Relaxed structures from a DFT study of the step WCl5 → WCl4* + Cl* on bare Mo(110)

They can include metastable forms, forms that only their symmetry keeps from distorting, and reference structures, such as a clean host or a free molecule. Many lattices were held, and may come from another functional. Learned potentials proposed many of the starting structures, and made any amorphous part.

A slab (5 Cl, 64 Mo and 1 W atoms), relaxed in r2SCAN+rVV10 with the first 32 atoms held:
70
Lattice="10.8912 0 0 -3.6304 10.2683 0 0 0 19" pbc="T T F"
Mo 0.908 1.284 4.75
Mo 3.63 1.284 4.75
Mo 6.353 1.284 4.75
Mo 9.076 1.284 4.75
Mo 0 3.851 4.75
Mo 2.723 3.851 4.75
Mo 5.446 3.851 4.75
Mo 8.168 3.851 4.75
Mo -0.908 6.418 4.75
Mo 1.815 6.418 4.75
Mo 4.538 6.418 4.75
Mo 7.261 6.418 4.75
Mo -1.815 8.985 4.75
Mo 0.908 8.985 4.75
Mo 3.63 8.985 4.75
Mo 6.353 8.985 4.75
Mo 0 0 6.973
Mo 2.723 0 6.973
Mo 5.446 0 6.973
Mo 8.168 0 6.973
Mo -0.908 2.567 6.973
Mo 1.815 2.567 6.973
Mo 4.538 2.567 6.973
Mo 7.261 2.567 6.973
Mo -1.815 5.134 6.973
Mo 0.908 5.134 6.973
Mo 3.63 5.134 6.973
Mo 6.353 5.134 6.973
Mo -2.723 7.701 6.973
Mo 0 7.701 6.973
Mo 2.723 7.701 6.973
Mo 5.446 7.701 6.973
Mo 0.911 1.268 9.176
Mo 3.613 1.286 9.201
Mo 6.344 1.271 9.185
Mo 9.087 1.276 9.203
Mo -0.003 3.848 9.235
Mo 2.736 3.845 9.241
Mo 5.447 3.823 9.197
Mo 8.161 3.882 9.198
Mo -0.899 6.421 9.178
Mo 1.811 6.412 9.199
Mo 4.548 6.429 9.185
Mo 7.269 6.429 9.185
Mo -1.812 8.986 9.21
Mo 0.901 8.982 9.208
Mo 3.642 8.968 9.207
Mo 6.344 8.989 9.198
Mo 2.71 0.042 11.334
Mo 5.427 0.011 11.29
Mo -0.86 2.481 11.303
Mo 7.271 2.559 11.327
Mo 3.58 5.13 11.307
Mo -2.702 7.716 11.274
Mo 0.036 7.695 11.318
Mo 2.706 7.711 11.317
Mo -3.59 10.258 11.325
Mo 1.869 2.532 11.383
Mo -1.79 5.148 11.439
Mo 0.81 5.202 11.359
Mo 6.319 5.176 11.353
Mo 5.407 7.723 11.394
Mo 4.587 10.211 11.361
Mo 4.613 2.513 11.483
Cl 2.063 4.27 13.271
W 6.934 3.919 13.39
Cl 8.313 1.752 13.493
Cl 5.765 6.152 13.652
Cl 4.968 2.702 14.035
Cl 8.967 5.036 13.972

A slab (5 Cl, 64 Mo and 1 W atoms), relaxed in rev-vdW-DF2 with the first 32 atoms held:
70
Lattice="10.8912 0 0 -3.6304 10.2683 0 0 0 19" pbc="T T F"
Mo 0.908 1.284 4.75
Mo 3.63 1.284 4.75
Mo 6.353 1.284 4.75
Mo 9.076 1.284 4.75
Mo 0 3.851 4.75
Mo 2.723 3.851 4.75
Mo 5.446 3.851 4.75
Mo 8.168 3.851 4.75
Mo -0.908 6.418 4.75
Mo 1.815 6.418 4.75
Mo 4.538 6.418 4.75
Mo 7.261 6.418 4.75
Mo -1.815 8.985 4.75
Mo 0.908 8.985 4.75
Mo 3.63 8.985 4.75
Mo 6.353 8.985 4.75
Mo 0 0 6.973
Mo 2.723 0 6.973
Mo 5.446 0 6.973
Mo 8.168 0 6.973
Mo -0.908 2.567 6.973
Mo 1.815 2.567 6.973
Mo 4.538 2.567 6.973
Mo 7.261 2.567 6.973
Mo -1.815 5.134 6.973
Mo 0.908 5.134 6.973
Mo 3.63 5.134 6.973
Mo 6.353 5.134 6.973
Mo -2.723 7.701 6.973
Mo 0 7.701 6.973
Mo 2.723 7.701 6.973
Mo 5.446 7.701 6.973
Mo 0.91 1.267 9.173
Mo 3.615 1.288 9.197
Mo 6.346 1.272 9.181
Mo 9.085 1.277 9.197
Mo -0.002 3.849 9.23
Mo 2.734 3.843 9.231
Mo 5.448 3.824 9.194
Mo 8.161 3.881 9.196
Mo -0.899 6.42 9.174
Mo 1.812 6.413 9.196
Mo 4.548 6.429 9.18
Mo 7.267 6.428 9.181
Mo -1.81 8.987 9.205
Mo 0.9 8.981 9.204
Mo 3.642 8.97 9.203
Mo 6.344 8.988 9.195
Mo 2.713 0.037 11.33
Mo 5.431 0.009 11.287
Mo -0.858 2.48 11.301
Mo 7.273 2.559 11.321
Mo 3.578 5.122 11.294
Mo 6.319 5.179 11.346
Mo -2.702 7.716 11.269
Mo 0.032 7.699 11.316
Mo 2.707 7.712 11.312
Mo -3.592 10.254 11.321
Mo 1.873 2.534 11.375
Mo -1.789 5.146 11.432
Mo 0.806 5.203 11.353
Mo 5.405 7.718 11.388
Mo 4.585 10.213 11.351
Mo 4.611 2.519 11.471
Cl 2.058 4.272 13.264
W 6.935 3.927 13.398
Cl 8.342 1.781 13.48
Cl 5.768 6.162 13.646
Cl 4.965 2.687 14.011
Cl 8.966 5.07 13.956

A slab (5 Cl, 64 Mo and 1 W atoms), relaxed in PBEsol with the first 32 atoms held:
70
Lattice="10.8912 0 0 -3.6304 10.2683 0 0 0 19" pbc="T T F"
Mo 0.908 1.284 4.75
Mo 3.63 1.284 4.75
Mo 6.353 1.284 4.75
Mo 9.076 1.284 4.75
Mo 0 3.851 4.75
Mo 2.723 3.851 4.75
Mo 5.446 3.851 4.75
Mo 8.168 3.851 4.75
Mo -0.908 6.418 4.75
Mo 1.815 6.418 4.75
Mo 4.538 6.418 4.75
Mo 7.261 6.418 4.75
Mo -1.815 8.985 4.75
Mo 0.908 8.985 4.75
Mo 3.63 8.985 4.75
Mo 6.353 8.985 4.75
Mo 0 0 6.973
Mo 2.723 0 6.973
Mo 5.446 0 6.973
Mo 8.168 0 6.973
Mo -0.908 2.567 6.973
Mo 1.815 2.567 6.973
Mo 4.538 2.567 6.973
Mo 7.261 2.567 6.973
Mo -1.815 5.134 6.973
Mo 0.908 5.134 6.973
Mo 3.63 5.134 6.973
Mo 6.353 5.134 6.973
Mo -2.723 7.701 6.973
Mo 0 7.701 6.973
Mo 2.723 7.701 6.973
Mo 5.446 7.701 6.973
Mo 0.906 1.268 9.151
Mo 3.615 1.287 9.173
Mo 6.342 1.27 9.157
Mo 9.086 1.277 9.175
Mo 2.734 3.842 9.206
Mo 5.446 3.825 9.166
Mo -0.001 3.85 9.205
Mo 8.166 3.88 9.17
Mo -0.898 6.422 9.151
Mo 1.816 6.412 9.174
Mo 4.548 6.431 9.153
Mo 7.271 6.43 9.155
Mo -1.809 8.988 9.181
Mo 0.9 8.981 9.18
Mo 3.641 8.971 9.18
Mo 6.346 8.987 9.17
Mo 5.43 0.011 11.235
Mo 3.578 5.118 11.247
Mo -2.703 7.719 11.216
Mo 2.714 0.038 11.276
Mo -0.865 2.469 11.265
Mo 1.871 2.534 11.32
Mo 7.269 2.564 11.261
Mo 0.807 5.199 11.301
Mo 6.319 5.18 11.285
Mo 0.034 7.698 11.261
Mo 2.706 7.713 11.259
Mo 5.406 7.715 11.33
Mo 4.584 10.208 11.289
Mo -3.593 10.253 11.268
Mo 4.614 2.522 11.425
Mo -1.786 5.146 11.38
Cl 2.077 4.267 13.165
W 6.941 3.94 13.325
Cl 8.403 1.86 13.361
Cl 5.753 6.133 13.55
Cl 4.988 2.702 13.927
Cl 8.935 5.104 13.87
